Computed values

When magnesium copper phosphide (MgCu4P2) [P42/mnm, #136] (biaxially strained by -2.4% in the (001) plane) is calculated with r²SCAN, the lowest optical-branch frequency at the BZ center (negative for an imaginary mode) is 75.72 cm-1. When Fe2Co [I4/mmm] (at 4 GPa) is calculated with PBEsol, the lowest optical-branch frequency at the BZ center (negative for an imaginary mode) is 252.8 cm-1. We ran PBEsol on zirconium nickel copper silicide (ZrNiCuSi2) [I-4m2, #119] (uniaxial ε_[100] = +2.4%, ε_⊥ = 0) and found that its lowest optical-branch frequency at the BZ center (negative for an imaginary mode) is 152.1 cm-1. We ran PET-OMat-S (machine-learned potential) on WZn7 intermetallic [Fm-3m, #225] and found that its lowest optical-branch frequency at the BZ center (negative for an imaginary mode) is 66.59 cm-1. When In2PAs [R3m] is calculated with GFN1-xTB (tight binding), the lowest optical-branch frequency at the BZ center (negative for an imaginary mode) is 17.16 cm-1. We ran PBEsol on SrNi2Si2N [I4/mmm] (+3% uniaxial strain along [100], other dimensions held) and found that its lowest optical-branch frequency at the BZ center (negative for an imaginary mode) is 126.4 cm-1. We ran PBEsol on CrNi5 [Cmmm] and found that its lowest optical-branch frequency at the BZ center (negative for an imaginary mode) is 186.0 cm-1. We ran HSE06 on scandium nitride (Sc3N2) [P-3m1, #164] and found that its lowest optical-branch frequency at the BZ center (negative for an imaginary mode) is 154.2 cm-1. When lead tin selenide (PbSn2Se3) [Immm, #71] is calculated with r²SCAN, the lowest optical-branch frequency at the BZ center (negative for an imaginary mode) is -58.72 cm-1. When CsAcSeTe [R3m, #160] (uniaxial strain ε = -2.4% along [0001]) is calculated with PBEsol, the lowest optical-branch frequency at the BZ center (negative for an imaginary mode) is 51.51 cm-1. When manganese(II) oxide [P42/mmc, #131] is calculated with SevenNet-0 (machine-learned potential) (remark: not the ground state), the lowest optical-branch frequency at the BZ center (negative for an imaginary mode) is 92.52 cm-1. When TaRhNi intermetallic [P63/mmc, #194] is calculated with PBEsol, the lowest optical-branch frequency at the BZ center (negative for an imaginary mode) is 97.10 cm-1. When ScZrSi2Bi2 [P4mm, #99] is calculated with HSE06, the lowest optical-branch frequency at the BZ center (negative for an imaginary mode) is 75.53 cm-1. We ran PBEsol on MgZn4Se2Te3 [R3m, #160] and found that its lowest optical-branch frequency at the BZ center (negative for an imaginary mode) is 26.11 cm-1. We ran r²SCAN on Ru4PtNi intermetallic [Cmmm, #65] (in the Fe4PtNi lattice) and found that its lowest optical-branch frequency at the BZ center (negative for an imaginary mode) is 142.5 cm-1. We ran Stillinger-Weber (force field) on Hg5Se2Te3 [R3m, #160] (uniaxial strain ε = -0.75% along [1-100]) and found that its lowest optical-branch frequency at the BZ center (negative for an imaginary mode) is 22.51 cm-1.